Calculated properties

compound & space group & case & method & remark & surface energy [J/m^2] \\
\hline
Sc2Cd2O & P4/nmm & (102) surface & r2SCAN+rVV10 & - & 1.2 \\
triclinic NdAc$_3$Be$_4$O$_{10}$ (001) surface & P1, no. 1 & - & DFT-r2SCAN & - & 1.2 \\
tetragonal CaPb$_4$Se$_5$ (001) surface & I4/m, no. 87 & - & r2SCAN+rVV10 & - & 0.4 \\
hexagonal W$_5$B$_4$C$_3$ (20$\bar{2}$1) surface & P$\bar{6}$m2, no. 187 & - & DFT-r2SCAN & - & 3.8 \\
trigonal Sc$_3$Pt$_2$AuSnSb$_2$ (11$\bar{2}$0) surface & P3m1, no. 156 & - & DFT-r2SCAN & - & 1.4 \\
orthorhombic Fe$_2$Co$_7$Al$_2$B$_8$ (001) surface & Imm2, no. 44 & - & DFT-r2SCAN & - & 2.1 \\
LiGaGe2N4 & Pc & (110) surface & DFT-r2SCAN & may be polar & 1.9 \\
Pd5GaAs & P4/mmm & (001) surface & DFT-r2SCAN & - & 1.5 \\
orthorhombic Na$_2$CdSnS$_4$ (120) surface & Pmn2$_1$, no. 31 & - & r2SCAN+rVV10 & - & 0.3 \\
orthorhombic Cs$_2$Te$_3$ (111) surface & Cmc2$_1$, no. 36 & - & r2SCAN+rVV10 & - & 0.2 \\
tetragonal ScCuSi$_2$As$_4$ (211) surface & I$\bar{4}$, no. 82 & - & DFT-r2SCAN & perhaps lowered by a distortion & 0.7 \\
Sr2AuSb & Fm-3m & (321) surface & r2SCAN+rVV10 & - & 0.7 \\
orthorhombic MnNiAs (210) surface & Pnma, no. 62 & - & DFT-r2SCAN & - & 0.9 \\
sulvanite-type Cu$_3$VTe$_4$ (100) surface & - & - & DFT-r2SCAN & may be polar & 0.5 \\
orthorhombic LiTi$_2$N$_3$ (001) surface & Cmcm, no. 63 & - & DFT-r2SCAN & - & 1.0 \\
Hf3MoAl2 & P-3m1 & (12-32) surface & DFT-r2SCAN & - & 2.3 \\
hexagonal Sc$_2$ReTc$_3$ (10$\bar{1}$3) surface & P6$_3$/mmc, no. 194 & - & DFT-r2SCAN & - & 2.5 \\
tetragonal MgAl$_2$S$_4$ (110) surface & I$\bar{4}$, no. 82 & - & DFT-r2SCAN & perhaps lowered by a distortion & 0.8 \\
PtP2 & R-3m & (10-17) surface & r2SCAN+D4 & - & 1.4 \\
rhombohedral ordered Ga$_{0.4}$Al$_{0.6}$ (10$\bar{1}$7) surface & R$\bar{3}$m, no. 166 & - & DFT-r2SCAN & - & 0.7 \\
CaGdCoNi3 & R3m & (11-20) surface & DFT-r2SCAN & - & 1.4 \\
monoclinic Hg$_2$WO$_4$ (010) surface & C2/c, no. 15 & - & r2SCAN+U & - & 0.2 \\
Bi8SiF6 & P1 & (10-1) surface & DFT-r2SCAN & perhaps lowered by a distortion & 0.2 \\
hexagonal ZrPd$_2$Be$_3$ (20$\bar{2}$1) surface & P6/mmm, no. 191 & - & r2SCAN+rVV10 & - & 2.3 \\
trigonal KTaO$_2$F (01$\bar{1}$1) surface & P3$_1$21, no. 152 & - & DFT-r2SCAN & - & 0.7 \\
orthorhombic CsFe$_2$Te$_2$ (131) surface & Cmmm, no. 65 & - & DFT-r2SCAN & - & 0.3 \\
rhombohedral Cu$_2$MgTe$_2$ (01$\bar{1}$2) surface & R$\bar{3}$m, no. 166 & - & r2SCAN+rVV10 & - & 0.5 \\
tetragonal ScTi$_2$Ru$_3$ (110) surface & P4/mmm, no. 123 & - & DFT-r2SCAN & - & 2.6 \\
rhombohedral Mg$_3$Al$_3$B$_{10}$O (0001) surface & R3m, no. 160 & - & DFT-r2SCAN & - & 1.9 \\
tetragonal KAg$_2$SbS$_4$ (100) surface & I$\bar{4}$2m, no. 121 & - & DFT-r2SCAN & - & 0.2 \\
hexagonal Ti$_6$Si$_2$B (20$\bar{2}$1) surface & P$\bar{6}$2m, no. 189 & - & DFT-r2SCAN & - & 2.4 \\
hexagonal W$_2$Si$_3$As$_3$SeS$_3$ (0001) surface & P$\bar{6}$, no. 174 & - & r2SCAN+rVV10 & - & 0.1 \\